DFT results

1. triclinic C₂₀H₁₅N₂OP [P1̄, triclinic]: r2SCAN+rVV10 shifted to the HSE06 gap refractive index at long wavelengths 1.80, electronic permittivity 3.24, refractive index at 589 nm 1.85, birefringence at long wavelengths 0.196, birefringence at 589 nm 0.232, Abbe number 20
2. monoclinic La₂MgTiO₆ [C2/m, monoclinic]: r2SCAN shifted to the HSE06 gap refractive index at long wavelengths 2.12, electronic permittivity 4.50, refractive index at 589 nm 2.17, birefringence at long wavelengths 0.047, birefringence at 589 nm 0.049, Abbe number 32
3. ilmenite NaBiO₃: r2SCAN shifted to the HSE06 gap refractive index at long wavelengths 2.01, electronic permittivity 4.05, refractive index at 589 nm 2.12, birefringence at long wavelengths 0.095, birefringence at 589 nm 0.109, onset of direct absorption at 1 per μm 2.86 eV
4. brown phase BaNd₂CuO₅: r2SCAN shifted to the HSE06 gap refractive index at long wavelengths 2.09, electronic permittivity 4.35, refractive index at 589 nm 2.14, birefringence at long wavelengths 0.019, birefringence at 589 nm 0.032, Abbe number 28
5. C10H10AgBF4N4S [P21212]: r2SCAN+rVV10 shifted to the HSE06 gap refractive index at long wavelengths 1.74, electronic permittivity 3.03, refractive index at 589 nm 1.78, birefringence at long wavelengths 0.090, birefringence at 589 nm 0.095, Abbe number 24
6. triclinic CrTa₂F₁₂ [P1̄, triclinic]: r2SCAN+U+rVV10 shifted to the HSE06 gap refractive index at long wavelengths 1.56, electronic permittivity 2.42, refractive index at 589 nm 1.57, birefringence at long wavelengths 0.022, birefringence at 589 nm 0.023, Abbe number 46
7. trigonal ordered LiI₀.₅Br₀.₅ [P3m1, trigonal]: r2SCAN shifted to the HSE06 gap with spin–orbit coupling refractive index at long wavelengths 1.75, electronic permittivity 3.07, refractive index at 589 nm 1.79, birefringence at long wavelengths 0.007, birefringence at 589 nm 0.009, Abbe number 31
8. monoclinic V₂MoO₈ [Cm, monoclinic]: r2SCAN+rVV10 shifted to the HSE06 gap refractive index at long wavelengths 2.36, electronic permittivity 5.57, refractive index at 589 nm 2.52, birefringence at long wavelengths 0.156, birefringence at 589 nm 0.251, onset of direct absorption at 1 per μm 2.81 eV